Calculated properties

Task: estimate the ωB97M-V/SMD//B3LYP-D4 result for aqueous-phase silicon–oxygen bond cleavage by H3PO4 in hydrogen silsesquioxane modeled as the SiH(OSiH3)2–OSiH3 cluster (1 M etchant, 3 more waters treated explicitly, associative channel) (remark: this method missed its lab check; the change with temperature is unreliable).
Answer: maximum Gibbs energy rise from the reactants or any minimum to a later transition state at 80 °C 89.6 kJ mol⁻¹, log10(k_Eyring/s⁻¹) per bond at 80 °C with 1 mol/L etchant -0.4, maximum Gibbs energy rise from the reactants or any minimum to a later transition state at 160 °C 107.9 kJ mol⁻¹ and log10(k_Eyring/s⁻¹) per bond at 160 °C with 1 mol/L etchant -0.1

Q: What does scalar-relativistic ωB97M-V give for a free pair of neutral cobalt and xenon atoms (b = 0 trajectory on the lowest electronic state found, as a function of relative translational energy) (remark: not checked against measurements)?
A: The distance of closest approach at 1 eV is 2.327 Å, the distance of closest approach at 3 eV is 1.968 Å, the distance of closest approach at 10 eV is 1.653 Å, the distance of closest approach at 30 eV is 1.390 Å, the distance of closest approach at 100 eV is 1.103 Å and the distance of closest approach at 300 eV is 0.870 Å.

Q: What does HSE06 on r2SCAN+rVV10 geometries give for La in place of Hf paired with a vacancy of O at the 180° domain wall on (100) in polar orthorhombic (Pca21) HfO2 (with the tetragonal pattern kept and the polar layers in register, charge +1, defect at (0.5, 0, 0.5) and (0.25, -0.25, 0.25) of the non-polar parent's cell, 3-fold O site, one defect per 51 Å² of wall, wall moving with oxygen staying in its cation tetrahedron) (remark: not checked against measurements; the defect changes its form as the wall passes; a layer can be half reversed, so the wall's places are only nominal; the wall slides freely from some places; the fixed cell favours places midway through a step; depends on the cell's width; uncorrected for its images' field, which can attract the wall)?
A: The energy barrier for the domain wall to step through the defect in the easier direction is 0.238 eV, the domain-wall step barrier through the defect, harder direction is 0.464 eV, the highest overall energy barrier for domain-wall motion past the defect in the easier direction is 0.683 eV and the ΔE_barrier for the DW to pass the defect, overall, harder direction is 1.409 eV.

Task: estimate the optB88-vdW//r2SCAN+rVV10 result for the reaction Hf(OtBu)4 → Hf(OtBu)3* + OtBu* (Hf(OtBu)4 = tetrakis(tert-butoxo)hafnium) on OH-terminated amorphous TiO2 (4.1 OH nm⁻²) (in-plane cell area 1.46 nm²) (remark: not checked against measurements; one patch of a glass that a learned potential made; the product is barely a minimum).
Answer: ΔE, separated reactants → adsorbed products -2.36 eV

Task: estimate the ωB97M-V/C-PCM//B3LYP-D4 result for H3PO4-promoted Si–O hydrolysis in water of Si(OSiH3)2(CH3)-OSiH3 (a cluster model of low-k organosilicate glass) (with 3 extra explicit water molecules and 1 M etchant, via a direct route with no adduct, other than the lowest route identified) (remark: this method missed its lab check).
Answer: maximum Gibbs energy rise from the reactants or any minimum to a later transition state at 25 °C 116.7 kJ mol⁻¹

Q: What does r2SCAN-D4/SMD//B3LYP-D4 with 12 explicit outer waters give for the dissociation of aqueous [NbO(C2O4)(OH)(H2O)2] into H⁺ and [NbO(C2O4)(OH)2(H2O)]⁻ (ligand, in any protonation state: oxalate) (remark: the same calculation in ωB97M-V/SMD missed its lab check; the method's mean absolute error on like measurements is 2.6 log units)?
A: The −log₁₀ K_a (T = 25 °C) is -0.8.

Q: What does transition-state theory on optB88-vdW//r2SCAN+rVV10 give for the reaction O-H* + Hf(MeCp)2Me2 → O-Hf(MeCp)Me2* + MeCpH (Hf(MeCp)2Me2 = dimethylbis(methylcyclopentadienyl)hafnium) at a full inhibitor layer of bis(dimethylamino)dimethylsilane (bound by SiMe2(NMe2)2 + H* → SiC4H12N* + C2H7N; 1.7 per nm²) on amorphous HfO2 with 6.7 OH per nm² (1.19 nm² cell, gas at 10 Pa) (remark: not checked against measurements; a higher saddle may lie on the way; a surface atom is drawn up, over an unknown barrier; an unconfirmed saddle; crowded by its periodic images; one patch of a glass that a learned potential made; with estimated vibrations)?
A: The log10 of the net rate per site in s⁻¹ at 150 °C, for this reaction in the absence of competing ones is -27.8, the log10 of the net rate per site in s⁻¹ at 250 °C, for this reaction in the absence of competing ones is -23.0 and the log10 of the net rate per site in s⁻¹ at 350 °C, for this reaction in the absence of competing ones is -19.7.

Task: estimate the HSE06 result for an O atom (bonded to 2 Si at 1.62 Å with an angle of 149°; 5.3 Å into the amorphous SiO2 from the interface) in a stack of nitrided SiO2 on Si(001) (remark: one small model of the interface).
Answer: oxygen partial atomic charge (IAO scheme, ground state) -0.92 e

Task: estimate the RPBE on r2SCAN geometries result for amorphous Ru70Ta30 with one Ru atom replaced by Mo (average over sites) (remark: not checked against measurements; a learned potential made the glass; sites were chosen for an easy hop of the host's atom).
Answer: activation barrier for a jump into an adjacent vacant Ru site 0.34 eV

Task: estimate the r2SCAN on HSE06 geometries result for the point defect Fe_{i} in α-Al2O3 (R-3c, rhombohedral) (charge +3, spin 1/2, about Ci symmetry, nucleus: O with 1 Fe at 1.89 Å and 4 Al at 1.90 to 2.14 Å, 1.89 Å from the atom with the most spin, mean of 2 alike) (remark: the sign means little, as η is near 1).
Answer: ¹⁷O quadrupolar coupling constant C_Q -3.10 MHz

Q: What does rev-vdW-DF2 give for the reaction HCOOH* → HCO* + OH* on Ru(10-15) precovered with 0.6 cymene per nm² (1.69 nm² cell, cymene: p-cymene) (remark: this method missed its lab check on clean surfaces' barriers; an adsorbed state may be short-lived; the search may have missed a lower arrangement of the layer)?
A: The barrier height from the adsorbed reactant to the transition state is 0.53 eV.

Q: What does rev-vdW-DF2 give for Al(CH3)Br adsorbate on Al-terminated γ-TiAl (110)?
A: The total net Bader charge summed over the adsorbate atoms is -0.59 e, the ΔΦ upon adsorption (1 adsorbate per 1.37 nm²) is 0.20 eV and the highest adsorbate normal-mode frequency (harmonic approximation) is 3004 cm-1.

Task: estimate the PBE0-D3(BJ)//ωB97X-D3(BJ) result for the reaction GaH2(NH2)(g) + e⁻ → GaH(NH2)⁺(g) + H⁻(g) + e⁻ (remark: not checked against measurements).
Answer: thermochemical threshold at 0 K 9.57 eV

Task: estimate the optB88-vdW//r2SCAN+rVV10 result for the reaction [C2H3O2]* + Mo(PhEt)2 → [C2H3O2]Mo(PhEt)* + PhEt (Mo(PhEt)2 = bis(ethylbenzene)molybdenum) at a full inhibitor layer of acetic acid (bound by AcOH → C2H3O2* + ½ H2; 7.4 per nm²), less one molecule per cell, on bare tungsten(110) (in-plane cell area 1.48 nm²) (remark: not checked against measurements; from a constrained structure, not a true saddle; the top may be a constrained point on the way into the layer; the true top may be higher).
Answer: TS energy relative to separated reactants 2.61 eV and barrier height measured from the adsorbed state 3.41 eV

Task: estimate the scalar-relativistic PBE0 result for a free pair of neutral tellurium and iridium atoms (lowest-energy state found, with respect to the isolated atoms) (remark: not checked against measurements).
Answer: V(r = 0.9 Å) 503.1 eV, V(r = 1 Å) 318.6 eV and V(r = 1.1 Å) 204.2 eV

Q: What does r2SCAN give for the Mn-O pair (Mn on Al's site and interstitial O) in Al (Fm-3m) (108-site supercell, 2.06 Å apart, sharing no host neighbours, O beside 3 Al)?
A: The d_min(O-Al) is 1.83 Å.